According to rev-vdW-DF2, the band of the Si-C stretch of CH3 bonded to Si (mixed with the wag of SiH2 bonded to C and Ge; one mode per cell) at the reacting site after the step SiH3CH3(g) → SiH2CH3* + H* (at neighbouring atoms of two dimers in one row (bare Si and bare Ge)) on clean Si(001)-2×1 (2.4 nm² cell) (remark: not checked against measurements; the product may have lower forms) has a surface-normal component of the infrared intensity per cell of 7.6 km/mol.